Simulation summary

1. monoclinic Mg2Ag5Al3 (C2/m): DFT-r2SCAN Ag 4d PDOS at EF (states/eV/Ag atom) 0.039, Al 3p PDOS at EF (states/eV/Al atom) 0.36
2. Na8Ti5O14 (P-1): DFT-r2SCAN hole effective mass along a direction 4° from [111] 36 m0
3. hexagonal SmRu3B2 (P6/mmm): DFT-r2SCAN Sm 5d PDOS at EF (states/eV/Sm atom) 0.17, Ru 4d PDOS at EF (states/eV/Ru atom) 1.00, B 2p PDOS at EF (states/eV/B atom) 0.13
4. tetragonal Y9Mg5Pt4 (P4/mmm): DFT-r2SCAN width of the hyperbolic frequency range 0.00 eV, mean imaginary part of the interband dielectric function from 800 to 2500 nm 37
5. monoclinic SrY4Se5 (C2/m): r2SCAN+rVV10 mean Bader effective charge QB of Sr 1.40 e, mean Bader effective charge QB of Y 1.70 e, mean Bader effective charge QB of Se -1.64 e
6. Y2PdPt2 (P4/mbm): DFT-r2SCAN Y 4d electron count per atom (filled states) 1.9, band center ε_4d − EF of occupied Y states -3.01 eV, Pd 4d electron count per atom (filled states) 9.4, band center ε_4d − EF of occupied Pd states -2.28 eV, Pt 5d electron count per atom (filled states) 9.0, band center ε_5d − EF of occupied Pt states -3.44 eV
7. orthorhombic AgCu3S2 (Ibam): r2SCAN with spin–orbit coupling VB spin splitting 0.00 meV, spin-splitting parameter α of the valence band 0.00 eV Å, conduction-band spin splitting 0.00 meV, conduction-band spin-splitting coefficient α 0.00 eV Å
8. orthorhombic ScAsS (Pnma): DFT-r2SCAN calculated smallest direct band-gap energy Eg,dir 0.45 eV
9. triclinic ZnGa2TeS3 (P1): DFT-r2SCAN elastic modulus c11 69.0 GPa, elastic modulus c12 34.7 GPa, elastic modulus c13 37.7 GPa, elastic modulus c22 69.0 GPa, elastic modulus c23 37.7 GPa, elastic modulus c33 75.0 GPa
10. tetragonal ZrTi4Ir5 (P4/mmm), 193Ir Mössbauer effect: DFT-r2SCAN average Mössbauer isomer shift (IS) referenced to iridium metal 1.26 mm/s
11. trigonal CsAgPdBr6 (P312): r2SCAN+rVV10 electron effective mass 5.00 m0
12. tetragonal AgTaF6 (P42/mcm): DFT-r2SCAN average QTAIM atomic volume of Ag 20.2 Å3, average QTAIM atomic volume of Ta 8.6 Å3, average QTAIM atomic volume of F 14.8 Å3